Simulation summary

| Formula | Space group | System | Functional | Remark | Result |
|---|---|---|---|---|---|
| TiNBr (titanium nitride bromide) | Cmmm | P = 6 GPa | r²SCAN | - | average DOS within approximately ±0.2 eV of the Fermi level 0.246 states/eV per atom |
| LaPb$_3$ | Pm-3m | lattice fixed to that of LaSn$_3$ | PBE+SOC | doubtful | average DOS within approximately ±0.2 eV of the Fermi level 0.641 states/eV per atom; average Fermi velocity 4.532 10⁵ m/s |
| WC (tungsten carbide) | P6$_3$mc | lattice fixed to that of WN | WC | - | average DOS within approximately ±0.2 eV of the Fermi level 0.261 states/eV per atom; average Fermi velocity 3.799 10⁵ m/s |
| YCoGa5 | P4/mmm | - | GGA-PBEsol | - | average DOS within approximately ±0.2 eV of the Fermi level 0.293 states/eV per atom |